Computed values

1. CaLaCo4 (F-43m), neutral La vacancy, 24-atom cell, μi = μi(pure element): MACE-MPA-0 (machine-learned potential) formation energy 1.6 eV